DFT results

When the (101) Hf4 In1 Sn1 surface (P4/mcc) (thickness t = 4.3 Å) is calculated with r²SCAN, the mean nearest-neighbour distance is 2.956 angstrom, the film thickness (nucleus to nucleus) is 3.384 angstrom and the shortest nearest-neighbor distance is 2.916 angstrom.